Calculated properties

Formula, Symmetry, System, Method, Result
LiSrHf₇O₁₆, P1, -, PBE0, calculated energy band gap 2.74 eV
Mg₂Ag₆Ga, P-62m, -, r2SCAN+rVV10, net spin moment 0.00 μB per atom
BiScTe₃, R3m, -, r2SCAN+D4, net spin moment 0.00 μB per atom
LaPdSn2, Cmcm, (131) surface, DFT (r2SCAN), ΔE_ads of undissociated H₂ at the r²SCAN level -0.14 eV